Calculated properties

crystal & symmetry & system & method & remark & result \\
\hline
SbGa3N2As2 & P3m1, No. 156 & - & hybrid DFT (HSE06) & - & volume 17.0 Å³ per atom \\
Hf3ZrGeSi & C2, No. 5 & - & DFT (r2SCAN) & - & formation energy -0.77 eV per atom \\
Tl3Ga3S3Te2Se & P31m, No. 157 & - & mTASK & - & electron effective mass 0.17 electron masses \\
bromine(I) chloride (BrCl) & Cmcm, No. 63 & -1% biaxial strain in the (100) plane & PBE0 & - & calculated band gap 3.97 eV \\
CaNiSn & P4/nmm & - & r2SCAN+rVV10 & - & density of states within about 0.2 eV of the Fermi level 0.695 states/eV per atom \\
NaAlS2 & R-3m & - & PET-OMAD-S (machine-learned potential) & - & lowest optical phonon at the zone centre (negative if imaginary) 143.5 cm⁻¹; mean lattice thermal conductivity at 300 K 5.875 W/(m K); lattice thermal conductivity across the c axis at 300 K 7.342 W/(m K); lattice thermal conductivity along the c axis at 300 K 2.942 W/(m K); mean lattice thermal conductivity at 300 K with a single isotope of each element 5.900 W/(m K) \\
SbAsS2F2 & Pmn21 & - & SevenNet-l3i5+D3(BJ) (machine-learned potential) & doubtful: it relaxed to a cell whose proportions differ from the given one's by over 8%; without LO-TO splitting & highest zone-center phonon 386 cm⁻¹ \\
Zr4AuZn3 & P4/mmm, No. 123 & - & r2SCAN+SOC & - & calculated band gap 0.00 eV \\
HfV2C2N & P3m1, No. 156 & on the lattice of HfTi2C2N & optB86b-vdW & - & density of states within about 0.2 eV of the Fermi level 0.421 states/eV per atom \\
Cu2TiF6 & P-31m & - & DFT-PBEsol & - & formation energy -2.26 eV per atom \\
Ba2Sr3Pd & Immm, No. 71 & -2.4% biaxial strain in the (001) plane, other dimensions held & DFT (r2SCAN) & - & mean distance to the nearest neighbour 3.442 Å; shortest distance from Ba to its first shell of neighbours 4.350 Å; longest distance from Ba to its first shell of neighbours 4.777 Å \\
Ba2PdAuP2 & P-6m2, No. 187 & at 6 GPa & hybrid DFT (HSE06) & - & lowest optical phonon at the zone centre (negative if imaginary) 71.11 cm⁻¹ \\